{"formula": "rhombohedral FeCl2F6", "sg": "No. 148", "xc": "OFR2", "degree of spin polarisation around E_F [%]": 98.95, "highest spin magnetic moment among all atomic sites [Bohr magnetons]": 2.262}
{"formula": "monoclinic AlMn3Te6", "sg": "No. 6", "case": "at 1.5 GPa", "xc": "GGA-PBEsol", "remark": "doubtful", "degree of spin polarisation around E_F [%]": 0.97}
{"formula": "tetragonal CuMnHf4", "sg": "No. 123", "case": "+1% uniaxial strain along [100]", "xc": "GGA-PBEsol", "degree of spin polarisation around E_F [%]": -19.99, "strain-induced change in total energy [meV atom⁻¹]": 0.816, "uniaxial stress (tension positive) [GPa]": 1.571}
{"formula": "tetragonal Pd12V2AlTi", "sg": "No. 139", "xc": "GGA-PBEsol", "remark": "doubtful: the average over energy may be far from the value at the Fermi level itself, and can even change the other way", "degree of spin polarisation around E_F [%]": 49.41}
{"formula": "tetragonal NiCoV2Si2", "sg": "No. 115", "case": "+1% biaxial strain in the (001) plane, other dimensions held", "xc": "GGA-PBEsol", "remark": "doubtful", "degree of spin polarisation around E_F [%]": 33.25}
{"formula": "tetragonal AuNi2CrN", "sg": "No. 123", "xc": "GGA-PBEsol", "remark": "not the ground state", "degree of spin polarisation around E_F [%]": 11.41, "Voigt–Reuss–Hill shear modulus [GPa]": 88.75, "modulus of elasticity (Hill average) [GPa]": 234.7, "elastic tensor component C11 [GPa]": 337.2, "elastic tensor component C12 [GPa]": 165.2, "elastic tensor component C13 [GPa]": 136.7}
{"formula": "orthorhombic GaRu2ErC", "sg": "No. 63", "xc": "HSE06", "degree of spin polarisation around E_F [%]": -9.98, "highest spin magnetic moment among all atomic sites [Bohr magnetons]": 3.024}
{"formula": "tetragonal VAg2Cl5Br", "sg": "No. 107", "xc": "r²SCAN", "degree of spin polarisation around E_F [%]": 82.99, "highest spin magnetic moment among all atomic sites [Bohr magnetons]": 1.416}
{"formula": "CdOsF6", "sg": "R-3", "xc": "r²SCAN", "degree of spin polarisation around E_F [%]": -100, "highest spin magnetic moment among all atomic sites [Bohr magnetons]": 1.642}
{"formula": "tetragonal Pd5Pt2Fe3", "sg": "No. 123", "xc": "GGA-PBEsol", "degree of spin polarisation around E_F [%]": -32.36, "highest spin magnetic moment among all atomic sites [Bohr magnetons]": 3.006, "orbital contribution to the magnetic moment of the most magnetic element [Bohr magnetons]": 0.066}
{"formula": "cubic SnCo", "sg": "No. 221", "case": "on the lattice of CoAl", "xc": "MS2", "remark": "doubtful", "degree of spin polarisation around E_F [%]": -71.57, "highest spin magnetic moment among all atomic sites [Bohr magnetons]": 0.611}
{"formula": "tetragonal NiPt6Fe", "sg": "No. 123", "case": "+2% biaxial strain in the (001) plane, other dimensions held", "xc": "WC", "remark": "doubtful", "degree of spin polarisation around E_F [%]": -24.37}
{"formula": "trigonal Fe2Ba3GeO9", "sg": "No. 164", "xc": "HSE06", "degree of spin polarisation around E_F [%]": 28.25, "highest spin magnetic moment among all atomic sites [Bohr magnetons]": 3.744}
{"formula": "hexagonal MnSr3N3", "sg": "No. 176", "case": "+1% biaxial strain in the (0001) plane", "xc": "MS-PBEl", "remark": "doubtful", "degree of spin polarisation around E_F [%]": 70.40}
{"formula": "ReCo3", "sg": "P63/mmc", "xc": "GGA-PBEsol", "degree of spin polarisation around E_F [%]": -0.88, "Voigt–Reuss–Hill shear modulus [GPa]": 150.2, "modulus of elasticity (Hill average) [GPa]": 388.9, "elastic tensor component C11 [GPa]": 560.8, "elastic tensor component C12 [GPa]": 221.9, "elastic tensor component C13 [GPa]": 189.1}
{"formula": "tetragonal CeSF", "sg": "No. 129", "case": "+1.5% biaxial strain in the (001) plane", "xc": "OFR2", "degree of spin polarisation around E_F [%]": 97.40, "highest spin magnetic moment among all atomic sites [Bohr magnetons]": 0.901}
{"formula": "tetragonal Cr2Ti3C2N3", "sg": "No. 107", "case": "at 4 GPa", "xc": "GGA-PBEsol", "remark": "doubtful", "degree of spin polarisation around E_F [%]": 1.44}
{"formula": "tetragonal In2Er2La2O", "sg": "No. 139", "xc": "HSE06", "degree of spin polarisation around E_F [%]": -11.13, "highest spin magnetic moment among all atomic sites [Bohr magnetons]": 2.999}
{"formula": "cubic CrC", "sg": "No. 225", "case": "-2% biaxial strain in the (001) plane", "xc": "GGA-PBEsol", "remark": "doubtful", "degree of spin polarisation around E_F [%]": 28.07, "highest spin magnetic moment among all atomic sites [Bohr magnetons]": 0.488}
{"formula": "SrEu4Ag5", "sg": "P4/mmm", "case": "on the lattice of SrCa4Ag5", "xc": "HSE06", "degree of spin polarisation around E_F [%]": 17.74, "highest spin magnetic moment among all atomic sites [Bohr magnetons]": 7.137}
{"formula": "orthorhombic VTiHf2O8", "sg": "No. 59", "xc": "GGA-PBEsol", "degree of spin polarisation around E_F [%]": 95.59, "highest spin magnetic moment among all atomic sites [Bohr magnetons]": 0.913, "energy per atom referenced to the Imm2 atomic arrangement [meV atom⁻¹]": -1.213}
{"formula": "hexagonal Al3Cu2Eu", "sg": "No. 191", "xc": "PBEsol+U", "degree of spin polarisation around E_F [%]": 4.07, "highest spin magnetic moment among all atomic sites [Bohr magnetons]": 6.679}
{"formula": "orthorhombic Ti3WO8", "sg": "No. 71", "case": "+1.2% biaxial strain in the (001) plane", "xc": "r²SCAN", "degree of spin polarisation around E_F [%]": 62.89, "highest spin magnetic moment among all atomic sites [Bohr magnetons]": 0.974, "strain-induced change in total energy [meV atom⁻¹]": 5.121, "mean in-plane stress (negative in compression) [GPa]": 6.603}
{"formula": "hexagonal MnAgS2", "sg": "No. 194", "case": "on the lattice of AgNiS2", "xc": "r²SCAN", "degree of spin polarisation around E_F [%]": 40.82, "highest spin magnetic moment among all atomic sites [Bohr magnetons]": 3.549}